DFT results

0.25 ML O(hcp)/Ru(0001)-(2×2), surface Ru atom (bonded to H and 9 Ru; 1.2 Å below the adsorbate-free surface's top heavy atom; one of 2 alike) beside reacted SiH3 (split into SiH2 (on O and Ru) and H (on Ru)), at a coverage of 0.99/nm² by r²SCAN on r²SCAN+rVV10 geometries (remark: other products may be lower) -> Bader atomic charge q(Ru) in the electronic ground state 0.05 e, Bader charge of Ru with the core hole (hole charge included) -0.24 e, spread of the Ru 3d5/2 initial-state shifts across like atoms (highest minus lowest) 0.16 eV